Simulation summary

With r²SCAN, we obtain for K$_2$LiRh$_3$F$_{12}$ [R$\bar{3}$m, No. 166] a magnitude of the Li quadrupole coupling constant of 0.028 MHz, a highest-frequency Li NQR line of 0.014 MHz, an electric field gradient V$_{zz}$ at Rh of -10.3 ×10²¹ V/m² and a η of the EFG at Rh of 0.14.
With r²SCAN+rVV10, we obtain for RbScGa$_2$Cl$_6$ [R3, No. 146] an energy offset between the first and second valence bands of 0.74 eV.
Calculations on RbEuO$_2$ [R$\bar{3}$m, No. 166] with r²SCAN yield an electric field gradient V$_{zz}$ at Rb of -10.9 ×10²¹ V/m², a η of the EFG at Rb of 0.00, a magnitude of the Rb quadrupole coupling constant of 35.3 MHz, a highest-frequency Rb NQR line of 17.6 MHz, an electric field gradient V$_{zz}$ at O of 1.43 ×10²¹ V/m² and a η of the EFG at O of 0.00.
Calculations on PaMo$_2$O$_8$ [Cm, No. 8] with r²SCAN yield a total magnetic moment per atom of 0.09 μB per atom.
With r²SCAN, we obtain for SrMg$_2$InSi [I4mm, No. 107] (remark: metallic, and in good metals electrons carry most of the heat) a B/G of 1.29, a longitudinal sound velocity v$_L$ of 5.10 km/s, a transverse speed of sound of 3.15 km/s, an average elastic wave velocity v$_m$ of 3.47 km/s, a Debye temperature θ$_D$ of 353 K and a lower limit of lattice thermal conductivity of 0.74 W/(m·K).
Calculations on PdCuGa$_6$ [C2/m, No. 12] with r²SCAN yield a reflectance at 450 nm of 73 %, a reflectance at 550 nm of 70 %, a reflectance at 633 nm of 69 % and a reflectance at 650 nm of 69 %.
Calculations on AgCu$_2$AlSe$_4$ [I$\bar{4}$2m, No. 121] with r²SCAN yield a Re ε$_r$ at 633 nm wavelength of 0.20 and an Im(ε) at 633 nm of 0.76.
Calculations on La2Pd3SnGe4 [P-4m2] with r²SCAN yield a partial DOS of La 5d states at E$_F$ per eV and La atom of 0.38, a partial DOS of La 4f states at E$_F$ per eV and La atom of 0.070, a partial DOS of Pd 4d states at E$_F$ per eV and Pd atom of 0.18, a partial DOS of Sn 5s states at E$_F$ per eV and Sn atom of 0.047, a partial DOS of Sn 5p states at E$_F$ per eV and Sn atom of 0.13 and a partial DOS of Ge 4s states at E$_F$ per eV and Ge atom of 0.040.